DFT results

formula  space group  case  functional  remark  result
bare Si(001)-2×1 surface  -  reaction SiH4(g) → SiH3* + H* (dissociative adsorption) at the two atoms of one dimer (bare Ge and bare Ge), surface supercell of 2.36 nm²  r2SCAN+rVV10  not checked against measurements  adsorption energy before reaction (negative if bound) -0.41 eV; reaction energy (from the separated reactants to the product) -1.64 eV
amorphous Ta₂O₅ surface with an OH density of 4.7 nm⁻²  -  reaction HfCpCl3 → Hf(C5H5)Cl2* + Cl* (HfCpCl3 = trichloro(cyclopentadienyl)hafnium), at a gas pressure of 10 Pa, in a 1.27 nm² simulation cell  transition-state theory on HSE06-D3(BJ)//r2SCAN+rVV10  r2SCAN+rVV10 missed its lab check on sticking probabilities; includes a surface proton's move; one patch of a glass that a learned potential made; the saddle may be that of another motion; the slab has a lower form  log10 of the rate constant of the reaction from the adsorbed state in s⁻¹ (250 °C) 3.8
amorphous SiO2 with 4.1 OH per nm², carrying the product of O-H* + Mo(C6H6)2 → O-Mo(C6H6)(C6H6·H)*  -  reaction Mo(C6H6)(C6H6·H)* + H2 → Mo(C6H6·H)(H2)* + C6H6 (with further changes of bonds, with the co-reactant's H-H bond parted), at a gas pressure of 10 Pa, in a 1.45 nm² simulation cell  transition-state theory on optB88-vdW//r2SCAN+rVV10  not checked against measurements; a lower path may exist; from a constrained structure, not a true saddle; one patch of a glass that a learned potential made; other bonds change too; the precursor's own reaction is doubtful; the slab has a lower form; with estimated vibrations  log10 of the net rate per site in s⁻¹, ignoring competing reactions (150 °C) -9.7; log10 of the net rate per site in s⁻¹, ignoring competing reactions (250 °C) -7.1; log10 of the net rate per site in s⁻¹, ignoring competing reactions (350 °C) -5.4; log10 of the net rate per site in s⁻¹, ignoring competing reactions (450 °C) -4.1
Σ17 (410)/[001] symmetrical tilt boundary in FCC Al  -  -  RPBE  the same calculation in r2SCAN missed its lab check  grain boundary energy 0.495 J/m²
AlH(Me-amd)(ads) on Ni(111)  -  Me-amd: N,N'-dimethylacetamidinate  rev-vdW-DF2  this method missed its lab check; some starts fell apart, so it may be short-lived  formation energy (against Al(s), CH4(g), NH3(g) and H2(g)) 1.85 eV
Y-substituted AlN in the rocksalt structure (Y cation-site fraction 16.7%)  -  σ = 0, single SQS configuration, Al₄₀Y₈N₄₈  DFT (PBEsol)  not checked against measurements  lattice constant a 4.230 Å
Σ43 (335)[1-10] symmetric tilt grain boundary in bcc Ta  -  -  PBEsol + SOC + Landauer transport  the same calculation in r2SCAN missed its lab check; a lower structure may exist; may depend on the cell's size  specific resistance 0.542 fΩ m²; mean electron reflection probability 48.8 %; Landauer conductance per area 0.9003 ×10¹⁵ S/m²
gaseous Fe(chd)(CO)2  -  name: dicarbonyl(1,3-cyclohexadiene)iron  ωB97M-V//ωB97X-D3(BJ)  not checked against measurements  anion vertical detachment energy 1.95 eV
CH₃CH* dissociation to CH₂CH* + H* at the (111) surface of molybdenum  -  -  rev-vdW-DF2  this method missed its lab check  activation barrier from the adsorbed reactant 0.22 eV
Ir(cyclo[CCH2CH2CHCHCH2CH2CH])(EtCp) adsorbed on Si-terminated IrSi(011) (axes b < a < c)  -  -  optB88-vdW//rev-vdW-DF2  the same calculation in rev-vdW-DF2 missed its lab check  formation energy (against Ir(s), CH4(g) and H2(g)) 13.67 eV
ScAl  Pm-3m  Sc on Al's site  r2SCAN + dilute-defect thermodynamics  not checked against measurements  effective (Arrhenius) formation energy at 300 °C (stoichiometric crystal) 0.82 eV; effective (Arrhenius) formation energy at 300 °C (0.2 at.% excess Al) 1.95 eV; effective (Arrhenius) formation energy at 300 °C (0.2 at.% excess Sc) 0.00 eV
CH₃CH₂CH₂ adsorbed on the silicon-terminated (021) face of the C49 polymorph of TiSi₂ (a axis shortest, b axis longest)  -  -  rev-vdW-DF2  -  net Bader charge on the adsorbate -0.65 e; work function change on adsorption (one adsorbate per 1.36 nm²) -0.35 eV; highest harmonic wavenumber of the adsorbate 3010 cm-1